Simulation summary

Compound	Space group	Method	Remark	Energy of mixing ΔE_mix (reference states: TaW2 and ZrW2, both in space group P63/mmc) [meV/atom]
ZrTaW4	P63mc	LDA (VWN)	doubtful: it includes the strain energy of another functional's geometry	-5.761